* β-gallium(III) oxide, S–Be defect pair (SO–BeGa), charge 0, spin 1/2, on the Ga site with 4 O at a mean 1.84 Å and the O site with 3 Ga at a mean 1.91 Å, about Cs symmetry, nucleus: Ga with 4 O at 1.83 to 1.87 Å, 3.25 Å from the atom with the most spin, mean of 2 alike: HSE06 (remark: this charge is never the stable one; the isotropic part lacks core polarization) ⁶⁹Ga A-tensor eigenvalue of least magnitude -11.7 MHz, middle principal value of A(⁶⁹Ga) by magnitude -12.5 MHz, ⁶⁹Ga principal hyperfine coupling constant (largest in magnitude) -12.8 MHz